Simulation summary

Calculations on Ru incorporated on the Al sublattice in B2 RhAl (6.25% Ru substitution) with r2SCAN meta-GGA (remark: doubtful) yield a total magnetic moment per cell of 3.55 Bohr magnetons and a largest atomic spin magnetic moment of 2.200 Bohr magnetons.

Calculations on Bi incorporated on the In sublattice in antiperovskite La3InO (1 out of 8) with r2SCAN meta-GGA (remark: doubtful) yield a density of states N(E) averaged over approximately E_F ± 0.4 eV of 0.767 states/eV per atom.